Simulation summary

Task: estimate the DFT (PBEsol) result for off-center Cl on the W site in Al5W (P6322) (remark: not checked against measurements).
Answer: formation energy relative to that of Cl's most stable site (extreme Al-rich limit, where a native defect costs no energy) 0.00 eV, formation energy relative to that of Cl's most stable site (extreme W-rich limit, where a native defect costs no energy) 1.84 eV and formation energy relative to that of Cl's most stable site (chemical potentials midway between their two extremes) 0.36 eV

Q: What does DFT (PBEsol) give for interstitial Cl (Cl_i) in Ru2Si (Pnma) (remark: not checked against measurements; a host atom left its site as it relaxed; may not be converged with the cell's size)?
A: The formation energy relative to that of Cl's most stable site (extreme Ru-rich limit, where a native defect costs no energy) is 2.70 eV, the formation energy relative to that of Cl's most stable site (extreme Si-rich limit, where a native defect costs no energy) is 2.51 eV and the formation energy relative to that of Cl's most stable site (chemical potentials midway between their two extremes) is 2.17 eV.

Task: estimate the DFT (PBEsol) result for interstitial Cl in Ni5Al3 (Cmmm) (with the a axis shorter than b) (remark: not checked against measurements; a host atom left its site as it relaxed; may not be converged with the cell's size).
Answer: formation energy relative to that of Cl's most stable site (extreme Ni-rich limit, where a native defect costs no energy) 2.15 eV, formation energy relative to that of Cl's most stable site (extreme Al-rich limit, where a native defect costs no energy) 1.94 eV and formation energy relative to that of Cl's most stable site (chemical potentials midway between their two extremes) 1.86 eV

Q: What does RPBE give for Al-site Cl in Ni2Al3 (P-3m1, no. 164) (crystallographic position 2d, occupied by Al in the ideal crystal) (remark: not checked against measurements)?
A: The formation energy relative to that of Cl's most stable site (extreme Ni-rich limit, where a native defect costs no energy) is 0.29 eV, the formation energy relative to that of Cl's most stable site (extreme Al-rich limit, where a native defect costs no energy) is 1.78 eV and the formation energy relative to that of Cl's most stable site (chemical potentials midway between their two extremes) is 1.04 eV.

Task: estimate the RPBE result for interstitial Cl (Cl_i) in Ti5Si3 (P63/mcm) (remark: not checked against measurements).
Answer: formation energy relative to that of Cl's most stable site (extreme Ti-rich limit, where a native defect costs no energy) 0.00 eV, formation energy relative to that of Cl's most stable site (extreme Si-rich limit, where a native defect costs no energy) 0.00 eV and formation energy relative to that of Cl's most stable site (chemical potentials midway between their two extremes) 0.00 eV

Q: What does r2SCAN meta-GGA give for interstitial Cl (Cl_i) in LaSi2 (I41/amd) (remark: not checked against measurements)?
A: The formation energy relative to that of Cl's most stable site (extreme La-rich limit, where a native defect costs no energy) is 1.51 eV, the formation energy relative to that of Cl's most stable site (extreme Si-rich limit, where a native defect costs no energy) is 1.45 eV and the formation energy relative to that of Cl's most stable site (chemical potentials midway between their two extremes) is 0.93 eV.

Task: estimate the RPBE result for a substitutional Cl dopant (Cl_W) in W (Im-3m) (remark: not checked against measurements).
Answer: formation energy relative to that of Cl's most stable site 0.00 eV

Task: estimate the RPBE result for off-center Cl on the Al site in Cu2Al3 (P-3m1) (Wyckoff position 1a of Al) (remark: not checked against measurements).
Answer: formation energy relative to that of Cl's most stable site (extreme Cu-rich limit, where a native defect costs no energy) 0.34 eV, formation energy relative to that of Cl's most stable site (extreme Al-rich limit, where a native defect costs no energy) 0.87 eV and formation energy relative to that of Cl's most stable site (chemical potentials midway between their two extremes) 0.61 eV